Calculated properties

initially clean Nb(110) after adsorption of 9.8 N atoms per nm² (0.92 nm² slab cell) was studied in rev-vdW-DF2//r2SCAN+rVV10 (remark: a rebuilt layer, which a real surface needn't reach; r2SCAN+rVV10 missed its lab check on level shifts), where its work function equals 4.05 eV and its change in work function from the unmodified surface equals -0.67 eV.
orthorhombic antipolar Hf0.5Zr0.5O2 (space group No. 61, Pbca) containing magnesium on 3.12% of its cation sites and charge-balancing oxygen vacancies on 1.56% of its O sites (on a (001) polar-phase template at +1% epitaxial strain, in its own energetically favored orientation, one Zr16Hf15MgO63 quasirandom configuration) was studied in r2SCAN+rVV10, where its effective coordination number of Mg equals 5.9, its mean bond length of Mg equals 2.137 Å, its effective coordination number of Hf equals 6.7, its mean bond length of Hf equals 2.132 Å, its effective coordination number of Zr equals 6.8 and its mean bond length of Zr equals 2.153 Å.
Al on Si's site in a stack of amorphous HfO2 and amorphous SiO2 between TiN(001) electrodes with 1.7 more O per nm² (2.9 Å from the electrode's outer plane at interface 2 (with the amorphous SiO2), at a site bonded to 4 O, 8.6×10¹³ per cm²) was studied in DFT (r2SCAN) (remark: one site in one model; only its sign was checked against measurements), where its shift of the electron barrier (positive if the effective work function rises) equals 0.47 eV.
SiH3SiH2SiH2 on Si-terminated TaSi2(10-12) with 6.5 I atoms per nm² preadsorbed (slab cell with a surface area of 1.53 nm²) was studied in rev-vdW-DF2 (remark: this method missed its lab check on clean surfaces; an adsorbed state may be short-lived; the search may have missed a lower arrangement of the layer), where its formation energy (against SiH4(g) and H2(g)) equals 0.62 eV and its change in adsorption energy from the clean surface (positive if weaker) equals 2.26 eV.
Within DD-RSH-CAM, a fluorine substitutional on oxygen in inverse spinel O4SnZn2 (P4122) (at the 8d position surrounded by 3 Zn and 1 Sn atoms at 2.04 Å on average) is found to have a distance from the F atom to its nearest neighbour, Sn (charge +1) of 2.11 Å and a displacement of the F atom from the lattice site (charge +1) of 0.12 Å.
Interstitial antimony in NTa2 (P-31m) was studied in optB86b-vdW on r2SCAN geometries (remark: not checked against measurements), where its solution energy (against bulk Sb) equals 8.76 eV.
A C atom (bonded to 3 H and Si; one of 3 alike) of intact adsorbed SiMe3(NMe2) on bare TiO2 anatase (101) surface (adsorbed at a surface density of 0.86 × 10¹⁴ per cm²) was studied in HSE06 ΔSCF on r2SCAN+rVV10 geometries (remark: not checked against measurements), where its core-level C 1s binding-energy shift (relative to C bonded to 3 H and Si in gaseous SiMe3(NMe2)) equals 0.19 eV.
The etch step Br2(g) → Br (on a further Si) + Br (on a further Si), with the surface's Si-Si parted, and Si-H formed (the first reaction of Br2 near the Ge-Si back bond of (*Si)GeBr3) on Si(111) surface with each topmost Si atom bonded to one H atom (A_cell = 1.15 nm²) was studied in HSE06-D3(BJ)//r2SCAN+rVV10 (remark: r2SCAN+rVV10 missed its lab check on barriers; another bond may react more easily), where its activation barrier (from the adsorbed state) equals 1.00 eV, its transition-state energy (relative to the separated reactants) equals 0.55 eV, its reverse barrier equals 0.62 eV and its overall barrier (largest rise from any state to a later one) equals 1.00 eV.
Within ωB97M-V//ωB97X-D3(BJ), WO2Cl2(g) + HN(CH3)2(g) → WO2(N(CH3)2)Cl(g) + HCl(g) (remark: this method missed its lab check on transition metals' reaction enthalpies) is found to have a reaction enthalpy at 298 K of 7.0 kJ/mol, a Gibbs energy of reaction at 100 °C and 1 bar of 14.5 kJ/mol, a Gibbs energy of reaction at 200 °C and 1 bar of 16.7 kJ/mol, a Gibbs energy of reaction at 300 °C and 1 bar of 18.7 kJ/mol and a Gibbs energy of reaction at 400 °C and 1 bar of 20.7 kJ/mol.
An O atom (bonded to 2 In, 1 Ga and 1 Zn at 1.91 to 2.17 Å) in amorphous In-Ga-Zn oxide (In:Ga:Zn = 1:1:2) (defect-free, quenched sample 7) was studied in r2SCAN with semicore states (remark: such values missed their lab check; a learned potential made the glass), where its quadrupole coupling C_Q of ¹⁷O equals -1.03 MHz.
Within PW6B95-D3(BJ)//ωB97X-D3(BJ), the homogeneous gas reaction in which Sc(C2H5)Br2 and Zn(C2H5)2 swap ligands to yield Sc(C2H5)2Br and Zn(C2H5)Br (remark: not checked against measurements) is found to have a reaction enthalpy at 298 K of 46.8 kJ/mol.
Within PBEsol on r2SCAN geometries, Ga dissolved in Al3Nb (I4/mmm) (chemical potentials bounded by the elemental phases or spontaneous vacancy formation, competing compounds not considered) (remark: the same calculation in r2SCAN missed its lab check) is found to have an equilibrium activation energy of diffusion by Al vacancies, from its most stable site (Nb-rich) of 2.67 eV and an equilibrium activation energy of diffusion by Al vacancies, from its most stable site (Al-rich) of 3.24 eV.